Calculated properties

MnTeO4 (I-4, tetragonal)
functional: r2SCAN+U
calculated density: 2.96 g/cm^3

CaAl2Si2-type BaMg2As2 (P-3m1)
functional: r2SCAN+rVV10
ΔH_f: -1.15 eV per atom